First-principles data

W2Si in Fddd by r2SCAN -> DOS asymmetry about the Fermi level (excess of states just below over just above) 1 %, min(DOS just below E_F, DOS just above E_F) 0.43 per eV per atom
W2ReSi in P4_2/mmc by r2SCAN -> DOS asymmetry about the Fermi level (excess of states just below over just above) -7 %, min(DOS just below E_F, DOS just above E_F) 0.43 per eV per atom
L12 Ni3Sn in Pm-3m by r2SCAN -> DOS asymmetry about the Fermi level (excess of states just below over just above) 69 %, min(DOS just below E_F, DOS just above E_F) 0.23 per eV per atom
orthorhombic Ti3Sn by r2SCAN -> DOS asymmetry about the Fermi level (excess of states just below over just above) -3 %, min(DOS just below E_F, DOS just above E_F) 0.78 per eV per atom
Pd3Cd in P63/mmc by r2SCAN -> DOS asymmetry about the Fermi level (excess of states just below over just above) 41 %, min(DOS just below E_F, DOS just above E_F) 0.52 per eV per atom